Calculated properties

O vacancy near the interface of monoclinic HfO₂(001) on amorphous SiO₂, site bonded to 4 Hf atoms, 2.5 Å on the monoclinic HfO₂ side of interface 1 / HSE06 (remark: one site in one model; this method missed its lab check) / vertical trap level, charge 0 to -1, above the monoclinic HfO₂ valence band edge: 5.94 eV / Franck-Condon relaxation energy in charge state -1 after the vertical transition from 0: 0.85 eV / vertical trap level, charge -1 to 0, above the monoclinic HfO₂ valence band edge: 4.17 eV / Franck-Condon relaxation energy in charge state 0 after the vertical transition from -1: 0.92 eV / offset ΔQ of the potential energy minima in the configuration coordinate diagram, 0/-1: 2.8 amu^½ Å